Simulation summary

β-GaS (space group P6$_3$/mmc), p-type transport / r2SCAN+SOC / maximum PF/τ at 600 K: 19 ×10¹⁰ W/(m K² s) / maximum PF/τ at 900 K: 31 ×10¹⁰ W/(m K² s)
MnP-type FeP (space group Pnma) / r2SCAN+SOC / μ$_{orb}$ of Fe (spins ∥ b): 0.020 μB / orbital moment μ$_L$ of Fe for spins parallel to the a axis: 0.024 μB
Ba2AlNbO6 (space group Fm-3m), La on Ba's site, in the growth that favours it most / r2SCAN with HSE06 band edges (remark: further charges may be stable) / formation energy E$_f$ of the defect with charge +1 for a Fermi level at the top of the valence band: -3.27 eV
Ag2In2Se3S (space group C2), Cr on In's site / DD-RSH-CAM / transition level ε(-1/0) measured from the VBM: 0.93 eV / transition level ε(-1/0) measured down from the CBM: 0.62 eV
Cu$_2$HgMnSe$_4$ (space group I$\bar{4}$2m) / r²SCAN / Hg quadrupolar coupling magnitude: 2.31 MHz / position of the highest-frequency peak in the mercury NQR spectrum: 1.15 MHz
Hf4Fe2In5 (space group P2/m) / r2SCAN+SOC / μ$_{orb}$ of Fe (spins ∥ b): 0.038 μB / Fe orbital moment for magnetization along [1 0 −0.39]: 0.052 μB
cubic Rb$_2$Te(110)/cubic Y$_3$Al$_5$O$_{12}$(110) / r2SCAN+rVV10 / work of separation (WoS): 0.77 J/m^2 / dipole potential step across the interface: -0.85 eV
SrCaMnWO$_6$ (space group F$\bar{4}$3m) / r2SCAN+SOC / orbital magnetic moment of manganese with spins along [1 $\bar{1}$ 1]: 0.019 μB / orbital magnetic moment of oxygen with spins along [1 $\bar{1}$ 1]: -0.002 μB / orbital magnetic moment of oxygen with spins along [110]: -0.002 μB
BaCo$_2$N$_2$ (space group I4/mcm) / r2SCAN+SOC / magnetocrystalline anisotropy K: 0.062 MJ/m³ / magnetocrystalline energy: 0.016 meV per magnetic atom
TiTaFe2 (space group P4/mmm) / r2SCAN+SOC / orbital moment per Ti atom (M ∥ c): -0.034 μB / orbital moment per Ta atom (M ∥ c): -0.006 μB / orbital moment μ$_L$ of Ti for spins parallel to the a axis: -0.023 μB / orbital moment μ$_L$ of Ta for spins parallel to the a axis: -0.014 μB
K$_2$MgPaS$_4$ (space group P2/m) / r2SCAN+rVV10 / volume magnetization μ$_{0M}$: 0.058 T
orthorhombic CoCu₂DyRa₂O₇ (space group Pmmm) / HSE (remark: 4f moments left out) / max. abs. magnetic moment per Co atom (within atomic spheres): 1.69 μB / max. abs. magnetic moment per Cu atom (within atomic spheres): 0.67 μB
ZrC(110) (rock salt type)–W(110) interface / r2SCAN+rVV10 / interfacial cleavage energy: 4.36 J/m^2 / metal–substrate work of adhesion W$_a$ (not exceeding 2σ_metal): 4.36 J/m^2 / θ$_c$: 83 deg
La2Au2Sn (space group P4/mbm) / r²SCAN / gold electric field gradient (V$_{zz}$): 21.5 ×10²¹ V/m² / electric field gradient asymmetry η at the gold nucleus: 0.33
ZnGa$_2$TeSe$_3$ (space group P1) / r2SCAN+rVV10 and r2SCAN / hole polaron effective mass: 0.46 m_e
calcite-type MgCO$_3$, scandium atom occupying a magnesium lattice site ($\mathrm{Sc_{Mg}}$) / r2SCAN with HSE06 band edges / transition level ε(-3/-2) measured down from the CBM: 0.06 eV